First-principles data

Q: What does HISS give for Sc3GaO [Pmmm]?
A: The density of states N(E) averaged over approximately EF ± 0.2 eV is 0.376 states/eV per atom.

Q: What does LAK give for TiNbAl6 [Cmmm]?
A: The density of states N(E) averaged over approximately EF ± 0.2 eV is 0.288 states/eV per atom.

Task: estimate the DFT-LDA result for TiNb2Si2C5 [R3m] (on the lattice of HfNb2Si2C5).
Answer: density of states N(E) averaged over approximately EF ± 0.2 eV 0.424 states/eV per atom

Q: What does DFT-LDA give for TiWSeTe3 [P3m1]?
A: The density of states N(E) averaged over approximately EF ± 0.2 eV is 0.437 states/eV per atom.